DFT results

Q: What does DD-PBE0 on HSE06 geometries give for a complex of a substitutional Ga impurity at the In site and a substitutional Mo impurity at the In site in bixbyite indium oxide [Ia3̄] (charge +2, spin 1/2, on the In site with 6 O at a mean 2.19 Å and the In site with 6 O at a mean 2.19 Å, about C1 symmetry, nucleus: In with 6 O at 2.14 to 2.34 Å, 3.39 Å from the atom with the most spin)?
A: The ¹¹⁵In nuclear quadrupole coupling constant is 188 MHz and the Voronoi spin population of the atom is 0.003 electrons.